{"compound": "pristine Rh(111)", "system": "C atom (in C2H5; bonded to 3 H and C) of the adsorbed product of the step ZnEt2 → ZnEt* + Et*, coverage 1.01 per nm²", "method": "RPBE ΔSCF on r2SCAN+rVV10 geometries", "remark": "its lab check passed, but had no case like this; the product may have lower forms", "core-level C 1s binding energy (from the Fermi level, calibrated to one measured line) [eV]": 283.78}
{"compound": "(CH3)3CNH2 on Mo(111)", "method": "rev-vdW-DF2", "zero-point energy change on adsorption [eV]": 0.04, "net Bader charge on the adsorbate [e]": 0.00, "work function change on adsorption (one adsorbate per 1.2 nm²) [eV]": -0.77, "highest harmonic wavenumber of the adsorbate [cm-1]": 3333}
{"compound": "hexagonal VSi2", "space_group": "P6222", "system": "interstitial N (N_i)", "method": "LAK + defect scattering theory", "remark": "not checked against measurements; only the initial slope, as a whole at.% may add far less", "residual resistivity in the dilute limit (averaged over directions) [μΩ cm per at.%]": 58.5}
{"compound": "hexafluorobutadiene adsorbed on a free monolayer of MoS2, with one top S in 16 missing", "system": "coverage 0.72 per nm², intact", "method": "r2SCAN+rVV10", "net Bader charge on the adsorbate [e]": -0.04, "vacuum level shift on adsorption [eV]": 0.02}
{"compound": "hydroxylated m-ZrO2(-111), bridging OH coverage 4.5 nm⁻²", "system": "bis(ethylcyclopentadienyl)ruthenium adsorbed on a full inhibitor layer of ethanol (bound by EtOH + OH* → C2H5O* + H2O; 4.5 per nm²), 1.33 nm² cell, gas at 10 Pa", "method": "transition-state theory on r2SCAN+rVV10", "remark": "not checked against measurements; with estimated vibrations", "log10 of the equilibrium fractional coverage by the intact molecule, ignoring reactions (250 °C)": -8.1}
{"compound": "clean a-HfO2 slab", "system": "reaction Hf(NMe2)4 → Hf(NMe2)3* + NMe2* (dissociative adsorption), 1.19 nm² cell", "method": "r2SCAN+rVV10", "remark": "one patch of a glass that a learned potential made; the saddle covers only a later part of the step; the saddle may be that of another motion", "calculated gap of the thin slab with its surface states (at the transition state) [eV]": 3.12}
{"compound": "gaseous Hf(OtBu)4⁺", "system": "doublet, cation of: tetrakis(tert-butoxo)hafnium", "method": "ωB97X-D3(BJ)", "shortest Hf-O distance (center to ligand) [Å]": 1.889, "longest Hf-O distance (center to ligand) [Å]": 2.183, "smallest O-Hf-O angle [degrees]": 104, "largest O-Hf-O angle [degrees]": 113}
{"compound": "gaseous CHCOH", "system": "10 Pa in 100 Pa of N2", "method": "unimolecular rate theory on r2SCAN-D4//PBE0-D3(BJ)", "remark": "the same calculation in ωB97M-V missed its lab check on main-group rates; faster routes may be missing", "log10 of an upper bound on the total one-step unimolecular decomposition rate in s⁻¹ (100 °C)": -22.6, "log10 of an upper bound on the total one-step unimolecular decomposition rate in s⁻¹ (200 °C)": -15.3, "log10 of an upper bound on the total one-step unimolecular decomposition rate in s⁻¹ (300 °C)": -10.6, "log10 of an upper bound on the total one-step unimolecular decomposition rate in s⁻¹ (400 °C)": -7.3, "temperature at which an upper bound on the total one-step unimolecular decomposition rate reaches 0.01 s⁻¹ [°C]": 670}